Computed values

Calculations on ZrTaNb2N4 in P-6m2, hexagonal (under uniaxial strain of +3% in the [0001] direction, other dimensions fixed) with PET-MAD-S 1.6 (machine-learned potential) yield a ΔE vs. the undeformed cell of 16.16 meV per atom and an applied uniaxial stress (σ > 0 for tension) of 15.77 GPa. Calculations on RuPt2NiGe4 in Pm, monoclinic with PBE yield an average DOS within approximately ±0.2 eV of the Fermi level of 0.366 states/eV per atom. With rVV10, we obtain for Nb3RuCN2 in I4mm an average volume per atom of 12 Å³/atom. Calculations on FeSi-type RuSi in P2_13, cubic ((001) in-plane biaxial strain of +1.2%) with LDA yield a ΔE vs. the undeformed cell of 3.465 meV per atom and an average in-plane stress (tensile positive) of 3.640 GPa. With PBE, we obtain for MnCuCd2 in P4/mmm, tetragonal ((001) in-plane biaxial strain of -2.4%) a computed bandgap energy of 0.0 eV. With PBEsol, we obtain for CsW3O9 in P6/mmm, hexagonal (uniaxial strain ∥ [0001]: +0.5%) a length of lattice vector a of 7.421 Å, a c-axis lattice parameter of 3.846 Å, a density ρ of 7.501 g/cm^3, a mean distance to the closest neighbouring atom of 2.028 Å, a d_min(Cs–first shell) of 3.334 Å and a longest Cs bond length in the first coordination shell of 4.179 Å. With PBE, we obtain for YScGaN3 in P3m1, trigonal an average volume per atom of 12 Å³/atom. With PBEsol, we obtain for HfZr2TiO8 in P-4m2 (at 16 GPa) a computed direct band gap of 2.414 eV.